Computed values

Task: estimate the DFT (PBEsol) result for monoclinic ordered Ga0.25Al0.75As0.5P0.5 in Pm.
Answer: energy of formation -0.5 eV per atom

Q: What does EAM (force field) give for a (1 1 1)-oriented cubic PdAl2 surface in Fm-3m (slab thickness = 13.7 Å)?
A: The surface energy is 0.9 J/m².

Task: estimate the DFT (PBE) result for a (1 1 0)-oriented tetragonal MgHf2N3I surface in P4/mmm (slab thickness = 11.2 Å).
Answer: mean distance to the nearest neighbour 2.304 Å, distance between the film's outermost nuclei 11.71 Å and shortest distance between two atoms 2.113 Å

Q: What does r2SCAN+rVV10 give for orthorhombic Y3SbP2 in Immm (remark: doubtful: it includes the strain energy of another functional's geometry)?
A: The energy of mixing from YSb and YP in the Fm-3m structure is 59.33 meV/atom.

Q: What does RPBE+D3 give for a (1 0 0)-oriented tetragonal CaBe2Ge2 surface in P4/nmm (slab thickness = 3.9 Å) (remark: doubtful)?
A: The density of states within about 0.2 eV of the Fermi level is 0.362 states/eV per atom.

Q: What does DFT (PBEsol) give for Mg4AsCl5 in P-62m?
A: The elastic constant C44 is 15.82 GPa and the Poisson's ratio (Hill average) is 0.355.

Q: What does DFT (LDA) give for carbon at the phosphorus position (C_P) in trigonal molybdenum phosphide (MoP) in P3m1 (substituted fraction x = 1/18)?
A: The substitution energy is 2.4 eV.

Task: estimate the DFT (PBEsol) result for a (0 0 1)-oriented rocksalt lithium chloride surface in Fm-3m (slab thickness = 10.1 Å).
Answer: computed band gap 5.9 eV
When bulk LiCl (rock salt, Fm-3m) is measured, the band gap is 9.4 eV (mostly low-temperature values).

Q: What does DFT (PBEsol) give for InGa2Al2Sb5 in Cm?
A: The lattice constant a is 7.615 Å, the lattice constant b is 4.396 Å and the lattice constant c is 18.14 Å.

Q: What does DFT (LDA) give for trigonal Co2NiSi6 in P-3m1?
A: The lattice constant a is 3.739 Å, the lattice constant c is 9.219 Å, the density is 5.133 g/cm³, the mean distance to the nearest neighbour is 2.274 Å and the shortest distance between two atoms is 2.255 Å.

Task: estimate the DFT (LDA) result for trigonal Cu2ZrP2 in P-3m1.
Answer: computed band gap 0.0 eV

Q: What does DFT (PBE) give for orthorhombic HfZr3C3N in Amm2?
A: The energy of formation is -1.2 eV per atom.